Compound, Symmetry, Case, Method, Energy relative to the unstrained structure [meV per atom], "Uniaxial stress (+ tensile, − compressive) [GPa]"
TaNbO5, Pmn21, "+3% [001] uniaxial strain, lateral dimensions fixed", GGA-PBEsol, 11.73, 9.166
W2MoO9, Cmmm, "+1.6% [001] uniaxial strain, lateral dimensions fixed", PET-MAD-S 1.6 (machine-learned potential), 5.783, 7.658